hydrogen-free silicon oxycarbide glass with 9 atomic percent carbon (simulated as Si42C10O64), one Ne atom, most favorable site in one cell, center to nearest glass atom 3 Å before insertion, shortest contact after insertion 3.01 Å for Ne–O, no thermal motion by r2SCAN+rVV10 (remark: the glass is a bond-switching model) -> Bader charge of Ne -0.01 e, largest displacement of an atom of the glass 0.01 Å, strain energy of the glass 0.00 eV
organosilicate glass (SiCOH) with one methyl group to three Si (modelled as Si30C10O55H30), one Ne atom, at one cell's bottleneck, in a ring of 11 Si and 11 O atoms, centred 1.74 Å from the nearest atom of the undisturbed glass, closest contact Ne to H 2.16 Å, at the transition state by r2SCAN+rVV10 (remark: the glass is a bond-switching model) -> Bader charge of Ne -0.03 e, largest displacement of an atom of the glass 0.48 Å, strain energy of the glass 0.14 eV